| Formula | Symmetry | Case | Theory | Remark | Result |
|---|---|---|---|---|---|
| amorphous multicomponent oxide with In, Ga and Zn cations in a mole ratio of 2:1:1 | - | Ga atom (bonded to 4 O; 3.77 Å from the defect) at an O vacancy with one H 3.4 Å away (charge -1; as H on metal; the missing O was bonded to 3 In and 1 Zn; the metals nearest to the vacant site are Ga at 1.6 Å, In at 1.7 Å, In at 2.4 Å, Zn at 3.0 Å and In at 3.6 Å) | HSE06 on r²SCAN geometries | such values missed their lab check; a learned potential made the glass; metals trap two of the electrons, and in HSE06 such forms are almost never as stable as charge +1 | ⁷¹Ga quadrupole coupling constant (C_Q) 19.7 MHz |
| rhombohedral barium titanate | - | manganese substituting for titanium, chemical potentials referenced to the elemental phases | HSE06 | a hybrid suits this metal reservoir poorly; not checked against measurements | defect formation energy at mid-gap 4.56 eV; ground-state defect charge for EF − EV = Eg/2 -1 e; formation energy at the VBM for charge state +2 3.73 eV; formation energy at the VBM for charge state +1 4.18 eV; formation energy at the VBM for charge state 0 4.80 eV; formation energy at the VBM for charge state -1 6.64 eV |
| α-quartz SiO2(10-10) with 7.6 vicinal silanols per nm² | - | etch step (*O)SiF3 + HF(g) + HF(g) → *OH + HF(g) + SiF4(g) (HF breaking the last Si-O back bond, with a second HF as the proton's relay; once the site has reacted with 2 HF), 1.31 nm² cell | RPBE//r²SCAN+rVV10 | not checked against measurements | energy of co-adsorption of both molecules prior to reaction (exothermic negative) -0.65 eV; reaction energy ΔEr (free reactants → free products) -0.69 eV; ΔE_rxn from isolated reactants to adsorbed products (before desorption) -0.34 eV; E_des (both gaseous products together) -0.35 eV |
| AlOs | Pm-3m, no. 221 | vacancy-mediated rhenium diffusion, substitutional on the Al site, paired with V_Al | r2SCAN | not checked against measurements; activation energies built on it missed their lab check | activation energy for migration in three dimensions 5.63 eV; highest saddle-point energy for solute jumps, relative to the most stable solute–vacancy pair 5.63 eV |
| bare Ge(100) slab with p(2×2) dimer buckling | - | surface Ge atom (bonded to 2 Ge, and to N of the adsorbate; 0.7 Å below the adsorbate-free surface's top heavy atom) beside reacted NH (inserted into a surface Ge-Ge bond), areal coverage of 0.78 per square nanometer | r²SCAN ΔSCF on r²SCAN+rVV10 geometries | a 3p hole stands in for the 3d one; other products may be lower | Ge 3d5/2 BE shift from the substrate line (initial-state part only) 0.55 eV |
| ordered Hf0.5Zr0.5O2 | Cmmm, no. 65 | rhenium substituting for zirconium | HSE06 | - | closest rhenium–oxygen distance, charge state 0 2.04 Å; displacement of Re from the lattice site in charge state 0 0.00 Å; closest rhenium–oxygen distance, charge state -1 2.06 Å; displacement of Re from the lattice site in charge state -1 0.00 Å; closest rhenium–oxygen distance, charge state -2 2.07 Å; displacement of Re from the lattice site in charge state -2 0.18 Å |
| attack of the F⁻ ion on Si(SiH3)3–Br (a cluster mimicking halogen-etched silicon) with Si–Br bond cleavage under aqueous conditions | - | plus 2 explicit H2O, etchant conc. 1 M, proceeding associatively | ωB97M-V/SMD//B3LYP-D4 | this method missed its lab check; rough, as its top isn't a saddle | Gibbs free energy barrier at 25 °C (largest rise from the reactants or any preceding minimum) 26.1 kJ mol⁻¹; log10 of the pseudo-first-order Eyring rate constant per bond in s⁻¹ at 25 °C and 1 mol/L etchant 8.2 |
| product complex of the vapor-phase ligand redistribution GeH4 + AlI3 → GeH3I + AlHI2 | - | singlet spin state | ωB97X-D3(BJ) | - | entropy difference ΔS vs. free reactants (298 K, 1 bar) -122.5 J/(mol K); Hirshfeld fragment charge (first reactant) 0.07 e |
| (001)-oriented polar orthorhombic Hf0.5Zr0.5O2 (space group Pca2_1) between short-circuited titanium-terminated TiN(111) electrodes | - | 8 cation planes thick, ordered alloy, rock-salt TiN strained to fit the film, abrupt single-domain model, polarization counted from cubic fluorite, with Zr in place of all the outermost cations at its top interface, polarized away from the top interface, planes counted from the interface that the polarization points away from | r²SCAN+rVV10 | not checked against measurements; the film became distorted at an interface | Fermi-level density of states of cation layer 7 0.062 per eV per cation; Fermi-level density of states of cation layer 8 0.33 per eV per cation |
| monolayer GaS on a polar monolayer of CuBiP2S6 | - | √3×√3 on 1×1 cells, rotated by 30°, the polar layer strained to fit, the polar layer's dipole towards GaS, which lies on its side with the Cu | HSE06-D3(BJ) on r²SCAN+rVV10 geometries | not checked against measurements | electrostatic potential step ΔV (upper minus lower vacuum) 0.328 V |
| amorphous AlOF | - | ligand transfer F* + CCl4 → Cl* + CFCl3, which hands Cl to a top Al atom (originally bonded to 4 F and 2 O), 1.39 nm² cell | transition-state theory on RPBE//r²SCAN+rVV10 | r2SCAN+rVV10 missed its lab check on barriers; a higher saddle may lie on the way; one site of one small amorphous model; the starting site has a lower form; this method's largest rise lies between other states | log10 of the pseudo-first-order rate constant in s⁻¹ per free site, from the gas at 1 Torr and 150 °C -18.5; log10 of the pseudo-first-order rate constant in s⁻¹ per free site, from the gas at 1 Torr and 250 °C -14.6; log10 of the pseudo-first-order rate constant in s⁻¹ per free site, from the gas at 1 Torr and 350 °C -12.0 |
| reaction Sc(Me-amd)(Cp)* → Sc(Cp)* + Me-amd* on Sc/Si-terminated ScSi(010) (axes c < a < b) | - | Me-amd: N,N'-dimethylacetamidinate | harmonic transition-state theory on r²SCAN+rVV10//rev-vdW-DF2 | the same calculation in rev-vdW-DF2 missed its lab check on barriers | log10(kf/s⁻¹) at 200 °C -6.8; log10(kf/s⁻¹) at 300 °C -3.3; log10(kf/s⁻¹) at 400 °C -0.8; log10(k_rev/s⁻¹) at 300 °C, per site at unit coverages 7.1 |
| gas-phase dissociative ionization e⁻ + BMe2(SiMe3) → BMe2⁺ + SiMe3 + 2 e⁻ | - | - | B2GP-PLYP-D3(BJ)//ωB97X-D3(BJ) | not checked against measurements | thermodynamic threshold (T = 0 K) 9.56 eV |
| [Ag(NO3)(OH)]⁻ dissolved in water | - | linear, singlet, ligand bound by 1 O; ligand, in any protonation state: nitrate | ωB97M-V/SMD//B3LYP-D4 with no outer waters | - | orbital energy of the HOMO -9.249 eV; energy of the lowest unoccupied molecular orbital (which may be diffuse) 0.683 eV; solvation energy ΔE_solv in implicit solvent -229.8 kJ mol⁻¹; total dipole moment (COM origin) 3.98 D |
| adsorbed TaBr5 on Al-terminated Al3Ta(110) carrying 17.2 pre-adsorbed H per nm² | - | supercell area of 1.4 nm² | rev-vdW-DF2 | the surface itself rearranges; the layer rearranges into a higher form than its reference, and a lower one may exist; it may split as it lands; the search may have missed a lower arrangement of the layer; may include a further rebuilding of the surface | net QTAIM charge on the adsorbate -0.60 e; work function shift upon adsorption 0.64 eV; highest harmonic wavenumber of the adsorbate 233 cm⁻¹ |
| Ta2C (tantalum hemicarbide) | P-3m1, no. 164 | zinc substituting for carbon | r2SCAN | - | Zn Bader charge -1.12 e; local magnetic moment on Zn 0 μB; relaxation volume ΔV_rel 11.2 Å³; shortest Zn-Ta interatomic distance 2.38 Å |
| reaction AlH3(N(CH3)3)* → AlH2(N(CH3)3)* + H* on Al-terminated Al3Ti(110) precovered with 7.1 CH3 per nm² | - | supercell area of 1.4 nm² | r²SCAN+rVV10//rev-vdW-DF2 | the same calculation in rev-vdW-DF2 missed its lab check on clean surfaces' barriers; the layer has a lower arrangement that the search missed; the layer rearranges into a higher form than its reference, and a lower one may exist; the search may have missed a lower arrangement of the layer; the layer is metastable | ETS relative to the gas-phase reactant -0.79 eV; transition-state energy relative to that on the clean surface, both referenced to the gas phase 0.82 eV |
| H2 adsorbed on bare Ni(111) | - | coverage 1.20 per nm², intact | rev-vdW-DF2 | partly dissociated, with a bond stretched by over 18%; at best metastable, as a reacted form is lower in r2SCAN+rVV10 | closest bonding distance of adsorbate H to surface Ni 1.60 Å |
| hydroxylated wurtzite ZnO(10-10), with 3.0 terminal OH, 3.0 bridging OH and 3.0 H2O per nm² | - | surface O atom (bonded to Zn, and to W of the adsorbate; 0.2 Å above the adsorbate-free surface's top heavy atom) beside the adsorbed product of the step O-H* + WF6 → O-WF5* + HF, coverage 0.75 per nm² | r²SCAN+rVV10 | the product may have lower forms | d(O–Zn) 1.95 Å; O–W bond length to the adsorbate 1.76 Å |
| diffusion of the pair of substitutional Zn and a vacancy on Si sites in bulk tetragonal MoSi2 | - | - | r2SCAN | this method missed its lab check | diffusion barrier 0.64 eV |
| indium gallium oxide (amorphous, 3 In per 1 Ga) | - | O atom (of those within 4 Å) whose 1s level changes most at an O vacancy holding one H (charge -1; with two electrons trapped on metals) | r2SCAN | such values missed their lab check; a learned potential made the glass; most sites may ionize in a larger cell; some sites aren't minima in HSE06; some sites include a lasting rearrangement of the glass; most sites are probably less stable than at charge +1 | absolute value of C_Q(¹⁷O), averaged over the 3 sites with 3 In + 1 Ga coordination 1.98 MHz |
| CH2CCH2 on the Al/Cu-terminated η2-CuAl(001) surface, with a the longest and b the shortest cell axis | - | - | rev-vdW-DF2 | this method missed its lab check | binding energy to the surface (negative if bound) -2.38 eV; ΔE_form (ref. CH4(g) and H2(g)) 2.32 eV |
| α-Al2O3 | R-3c | Mg on Al's site next to Si on Al's site, charge +1, spin 1/2, about C1 symmetry, nucleus: O with 3 Al at 1.85 to 1.92 Å and 1 Mg at 2.09 Å, 2.68 Å from the atom with the most spin | HSE06 | - | a_iso(¹⁷O) -2.67 MHz; anisotropic part b of the ¹⁷O hyperfine interaction (A∥ = a_iso + 2b) -4.56 MHz; ¹⁷O CQ 3.09 MHz; quadrupolar asymmetry parameter ηQ 0.18; N↑ − N↓ in the atom's Voronoi cell 0.024 electrons; s-orbital spin population in the atom's PAW sphere 0.001 electrons |
| CCHCHC adsorbate on Ir(100) | - | - | RPBE//rev-vdW-DF2 | the same calculation in rev-vdW-DF2 missed its lab check | ΔE_form (ref. CH4(g) and H2(g)) 4.96 eV |